First-principles data

* cubic Laves phase ThRu₂: r2SCAN+rVV10 calculated energy band gap 0.00 eV [experiment: band gap 0 eV (a metal, no gap)]